{"formula": "P42/nmc tetragonal Hf0.5Zr0.5O2, La on 6.25% of cation sites, compensating O vacancies on 1.56% of O sites", "case": "coherent with the (111) plane of the polar phase at -1% biaxial strain, in its own most stable orientation, one SQS supercell (Hf15Zr15La2O63)", "xc": "DFT-PBEsol", "remark": "the same calculation in r2SCAN+rVV10 missed its lab check; the tetragonal cell is distorted, and is tetragonal only on average", "tr(ε^S)/3 (static, relative)": 47.1, "clamped out-of-plane static dielectric constant, with the fourfold axis tilted about 55° from the normal": 42.9, "lowest principal static dielectric constant at constant strain": 23.3, "middle eigenvalue of the static dielectric tensor at fixed strain": 44.4, "highest principal static relative permittivity at constant strain": 73.5}